Simulation summary

With DFT-LDA, we obtain for BaPt2 (Fd-3m) a density of states within about 0.4 eV of the Fermi level of 0.484 states/eV per atom.
With GGA-PBEsol, we obtain for TaVMnOs (I4/mmm) a density of states within about 0.4 eV of the Fermi level of 1.067 states/eV per atom and an energy of mixing from Ta2MnOs and V2MnOs in the P4/mmm structure of 39.70 meV/atom.
Calculations on a Ba substitutional on La in Th3P4-type La3Se4 (1 out of 12) with GGA-PBEsol yield a density of states within about 0.4 eV of the Fermi level of 0.641 states/eV per atom.
With r2SCAN+D4, we obtain for a neutral vacancy on the Sr sublattice in Sr2CaAg2Al7 (C2/m, #12) (36 atoms per supercell) a density of states within about 0.4 eV of the Fermi level of 0.396 states/eV per atom.
With HSE, we obtain for a neutral vacancy on the C sublattice (site 1 of 2) in Ti4C3O (Cmmm, #65) (32 atoms per supercell) a density of states within about 0.4 eV of the Fermi level of 0.268 states/eV per atom.
Calculations on Y2PdAg (Fm-3m, #225) with GGA-PBEsol yield a density of states within about 0.4 eV of the Fermi level of 0.718 states/eV per atom.
Calculations on NbRhCo4 (F-43m, #216) with GGA-PBEsol yield a density of states within about 0.4 eV of the Fermi level of 1.339 states/eV per atom, a spin polarisation near the Fermi level of -52.17 % and a largest spin moment on one atom of 1.398 μB.
Calculations on a vanadium substitutional on Au in purple gold (AuAl2) (1 out of 8) with BEEF-vdW yield a density of states within about 0.4 eV of the Fermi level of 0.396 states/eV per atom.